- ordered Sn0.5Si0.5O2 (Pc), +2% biaxial strain in the (001) plane: PBEsol (remark: doubtful) hole effective mass (harmonic mean over directions) 5.162 mₑ
- GaBNP (P-6m2), -1% biaxial strain in the (0001) plane: PBE+D3(BJ) hole effective mass (harmonic mean over directions) 0.224 mₑ, strain energy 5.555 meV per atom, mean in-plane stress σ∥ (positive = tensile) -5.796 GPa
- YSc2GaN4 (P1): LDA hole effective mass (harmonic mean over directions) 0.355 mₑ
- ordered Ba0.25Sr0.75SiN2 (Cm), -1.5% biaxial strain in the (001) plane: PBEsol hole effective mass (harmonic mean over directions) 0.806 mₑ, strain energy 4.856 meV per atom, mean in-plane stress σ∥ (positive = tensile) -3.672 GPa
- chalcostibite CuSbS2, +0.8% biaxial strain in the (001) plane: PBE+D3(BJ) hole effective mass (harmonic mean over directions) 2.947 mₑ
- GaInO3 (R3c), +3% biaxial strain in the (0001) plane: WC hole effective mass (harmonic mean over directions) 1.654 mₑ, strain energy 22.80 meV per atom, mean in-plane stress σ∥ (positive = tensile) 10.54 GPa
- Ba2TiPbO6 (Amm2): r²SCAN (remark: doubtful) hole effective mass (harmonic mean over directions) 0.583 mₑ
- SnGeSi2O8 (C2), -2% uniaxial strain along [100]: PBE hole effective mass (harmonic mean over directions) 3.546 mₑ, strain energy 0.766 meV per atom, uniaxial stress (tension positive) -0.583 GPa
- ordered PbHf0.5Ti0.5O3 (P4mm): r²SCAN hole effective mass (harmonic mean over directions) 0.551 mₑ, energy per atom referenced to the P4/mmm structure -34.13 meV per atom
- CsCdF2I (Pmmm), +1% biaxial strain in the (001) plane, other dimensions held: PBEsol hole effective mass (harmonic mean over directions) 0.729 mₑ
- ZnSiO3 (Imm2): PBEsol+D3 hole effective mass (harmonic mean over directions) 0.979 mₑ
- ordered Ge0.1Si0.9 (Cm), at 3 GPa: PBEsol hole effective mass (harmonic mean over directions) 0.212 mₑ
- LaBiAl2O6 (I-42m), -1.5% uniaxial strain along [001]: r²SCAN (remark: doubtful) hole effective mass (harmonic mean over directions) 1.413 mₑ
- ordered Sn0.5Ge0.5Se0.75Te0.25 (Pm), -0.8% uniaxial strain along [010]: rev-vdW-DF2 (remark: doubtful: the gap is so narrow that the bands may be inverted) hole effective mass (harmonic mean over directions) 0.230 mₑ
- ScInAlN3 (P3m1), +3.6% shear strain between [1-100] and [0001]: PBE hole effective mass (harmonic mean over directions) 0.588 mₑ, strain energy 4.906 meV per atom, σ_shear 3.977 GPa
- CdP2O6 (C2/m): PBEsol (remark: doubtful) hole effective mass (harmonic mean over directions) 1.905 mₑ
- ordered AgCd0.5Hg0.5AsS3 (P1): PBEsol (remark: doubtful) hole effective mass (harmonic mean over directions) 0.871 mₑ
- ScSb3Se2Te4 (Pm): PBE+D3(BJ) hole effective mass (harmonic mean over directions) 0.143 mₑ
- ordered Sc0.4In0.2Al0.4N (Immm), -1.5% uniaxial strain along [100]: r²SCAN hole effective mass (harmonic mean over directions) 0.516 mₑ, strain energy 3.358 meV per atom, uniaxial stress (tension positive) -6.630 GPa
- LaSiGeTaO8 (I-4m2): AM05 (remark: doubtful) hole effective mass (harmonic mean over directions) 0.999 mₑ
- TaVO5 (P2/m): r2SCAN+rVV10 (remark: doubtful) hole effective mass (harmonic mean over directions) 2.249 mₑ
- Ta3VO10 (Amm2): PBE+U (remark: doubtful) hole effective mass (harmonic mean over directions) 3.545 mₑ
- ordered In0.5GaAl0.5S3 (Cm): PBEsol (remark: doubtful) hole effective mass (harmonic mean over directions) 0.977 mₑ
- ScInN2 (P4/mmm): PW91 (remark: doubtful) hole effective mass (harmonic mean over directions) 0.529 mₑ